Computed values

crystal  case  theory  remark  result
clean Co(0001) surface  surface Co atom (bonded to H and 9 Co; level with the adsorbate-free surface's top heavy atom; one of 4 alike) beside reacted SiH3(NiPr2) (split into C6H15NSi (on Co) and 2 × H (on Co)), coverage 1.19 per nm²  r²SCAN ΔSCF on r²SCAN+rVV10 geometries  its lab check passed, but had no case like this; other products may be lower; about the mean of a spin-split line  Co 2p3/2 relative binding energy (substrate line set to zero) -0.03 eV; initial-state component of the Co 2p3/2 binding energy shift with respect to the substrate line -0.05 eV; screening component of the substrate-referenced cobalt 2p3/2 binding-energy shift 0.02 eV
CoSi2(111) (bare, Si-Co-Si termination)  surface Co atom (bonded to 7 Si, and to Si of the adsorbate; 0.5 Å below the adsorbate-free surface's top heavy atom) beside reacted SiH3(NMe2) (split into C2H8NSi (on Co and Si) and H (on Co and Si)), coverage 0.91 per nm²  PBEsol ΔSCF on r²SCAN+rVV10 geometries  its lab check passed, but had no case like this; other products may be lower  Co 2p3/2 relative binding energy (substrate line set to zero) 0.19 eV